{"compound": "Ni8AgCu4Sn3", "space_group": "#47", "system": "gallium at the nickel position (next to 2 Ag, 4 Cu, 4 Ni and 2 Sn), 1 out of 16", "method": "AM05", "density of states within about 0.4 eV of the Fermi energy [states/eV per atom]": 0.501}
{"compound": "Y4AgSeS2", "space_group": "#10", "system": "tellurium at the sulfur position (site 2 of 2), 1 out of 8", "method": "HSE06", "density of states within about 0.4 eV of the Fermi energy [states/eV per atom]": 0.444}
{"compound": "MnCo2Sn", "space_group": "#225", "system": "antimony at the manganese position, 1 out of 8", "method": "r2SCAN", "density of states within about 0.4 eV of the Fermi energy [states/eV per atom]": 0.438, "degree of spin polarisation around EF [%]": 8.86, "total spin magnetic moment of the cell [μB]": 39.17, "maximum local spin moment [μB]": 3.575}
{"compound": "AlB2SbAs2", "space_group": "#8", "method": "LDA", "density of states within about 0.4 eV of the Fermi energy [states/eV per atom]": 0.192}
{"compound": "ordered Hf1.5Zr0.5N", "space_group": "#164", "system": "tungsten at the zirconium position, 1 out of 6", "method": "HSE06", "density of states within about 0.4 eV of the Fermi energy [states/eV per atom]": 0.456}
{"compound": "Ca2AgGa5", "space_group": "#11", "system": "neutral carbon at an interstitial site, 32 atoms/cell", "method": "rev-vdW-DF2", "density of states within about 0.4 eV of the Fermi energy [states/eV per atom]": 0.313}
{"compound": "lanthanum titanium trioxide (LaTiO3)", "space_group": "#167", "system": "neutral helium at an interstitial site, 30 atoms/cell", "method": "PBEsol", "density of states within about 0.4 eV of the Fermi energy [states/eV per atom]": 0.449}
{"compound": "1T-palladium ditelluride", "system": "gold at the palladium position, 1 out of 9", "method": "AM05", "density of states within about 0.4 eV of the Fermi energy [states/eV per atom]": 0.493}